Sn₂InSb (I-42d) / DFT-r2SCAN / volume: 35.8 A^3/atom
TiTaHf₂O₈ (C222) / DFT-r2SCAN / volume: 13.3 A^3/atom